[r2SCAN] tetragonal Ba1 Ca2 La1 Ni1 (P4/mmm): reflectivity (450 nm) = 53 %, reflectivity (550 nm) = 57 %, reflectivity (633 nm) = 54 %, reflectivity (650 nm) = 53 %